Crystal  Case  Functional  Remark  Result
Ru(0001) (clean surface)  reaction C5H14NSi* + H2 → SiMe3(NMe2) + H* at a full inhibitor layer of (dimethylamino)trimethylsilane (bound by SiMe3(NMe2) → SiC5H14N* + ½ H2; 1.9 per nm²), surface cell area 1.57 nm²  optB88-vdW//r2SCAN+rVV10  r2SCAN+rVV10 missed its lab check on layers' densities and losses  reaction energy (from the separated reactants to the adsorbed products) -0.55 eV; reaction energy (from the separated reactants to the separated products) 0.54 eV; desorption energy of the gaseous product 1.09 eV
dissociation of adsorbed Mo(OH) into adsorbed MoO and H on Mo(111)  -  r2SCAN+rVV10//rev-vdW-DF2  this method puts whole depositions too far uphill  reaction energy (each species adsorbed separately) -0.50 eV
Si(001)-(2×1) with all other surface sites capped by H  reaction GaCl3(g) → GaCl2* + Cl* (dissociative adsorption) at neighbouring atoms of two dimers in one row (bare Si and bare Si), 2.36 nm² supercell  HSE06-D3(BJ)//r2SCAN+rVV10  not checked against measurements  reaction energy (from the separated reactants to the product) -3.16 eV
bare TiN(100)  reaction WF6 → WF6* (between the inhibitors) at a full inhibitor layer of butanethiol (bound by BuSH → C4H9S* + ½ H2; 5.6 per nm²), less one molecule per cell,, 1.78 nm² cell  optB88-vdW//r2SCAN+rVV10  not checked against measurements; the inhibitors move aside, over an unknown barrier; the reference layer relaxed to a lower form  reaction energy (from the separated reactants to the adsorbed products) -1.55 eV
CH₂CHC* + O* -> CHCHC* + OH* on Rh (111)  -  optB88-vdW//rev-vdW-DF2  not checked against measurements  reaction energy (each species adsorbed separately) 0.38 eV
amorphous SiO2 with 4.1 OH per nm²  reaction O-H* + Hf(NEtMe)4 → O-Hf(NEtMe)3* + HNEtMe (Hf(NEtMe)4 = tetrakis(ethylmethylamido)hafnium) at a full inhibitor layer of trimethoxy(propyl)silane (bound by Si(nPr)(OMe)3 + H* → SiC5H13O2* + CH4O; 2.8 per nm²), less one molecule per cell,, 1.45 nm² cell  optB88-vdW//r2SCAN+rVV10  not checked against measurements; one patch of a glass that a learned potential made; the slab has a lower form  reaction energy (from the separated reactants to the adsorbed products) -1.85 eV; reaction energy (from the separated reactants to the separated products) -0.96 eV
the reaction chd* → cyclo[CH2CHCHCHCHCH]* + H* on W(110)  chd: 1,3-cyclohexadiene  optB88-vdW//rev-vdW-DF2  not checked against measurements  reaction energy (each species adsorbed separately) -0.53 eV
AlH(CH₃)Cl* fragmentation step giving AlHCl* + CH₃* on an Al₃Sc(111) slab with an Al/Sc mixed termination  -  r2SCAN+rVV10//rev-vdW-DF2  this method puts whole depositions too far uphill  reaction energy (each species adsorbed separately) 0.10 eV
Cu(111) (clean surface)  reaction MoO2Cl2 → MoO2Cl* + Cl* at a full inhibitor layer of acetylacetone (enol) (bound by Hacac → C5H7O2* + ½ H2; 2.7 per nm²), less one molecule per cell,, surface cell area 1.48 nm²  optB88-vdW//r2SCAN+rVV10  not checked against measurements; the inhibitors move aside, over an unknown barrier  reaction energy (from the separated reactants to the adsorbed products) -1.84 eV
MoOCl₄_ads → MoOCl₃_ads + Cl_ads on silicon-terminated tetragonal MoSi₂(112)  -  RPBE//rev-vdW-DF2  this method puts whole depositions too far uphill; the surface itself rearranges  reaction energy (each species adsorbed separately) -1.09 eV
the reaction CH2CC* + O* → CHCC* + OH* on Ir(211)  -  r2SCAN+rVV10//rev-vdW-DF2  not checked against measurements  reaction energy (each species adsorbed separately) 0.58 eV
the reaction CHCHCHC* → CCHCHC* + H* on Al-terminated θ-CuAl2(001)  -  optB88-vdW//rev-vdW-DF2  not checked against measurements  reaction energy (each species adsorbed separately) 0.43 eV
β-Si₃N₄(0001) surface with 6.0 NH₂/nm² and 6.0 NH/nm²  reaction N-H* + N-SiH2(NEt2)* → (N)2SiH2* + HNEt2 (later ligand exchange; following N-H* + SiH2(NEt2)2 → N-SiH2(NEt2)* + HNEt2; the grafted Si is bonded to one NH of the surface), 1.50 nm² supercell  RPBE//r2SCAN+rVV10  not checked against measurements  reaction energy (to the separated products) 0.08 eV; reaction energy (to the adsorbed products, before desorption) 0.40 eV; desorption energy of the gaseous product -0.32 eV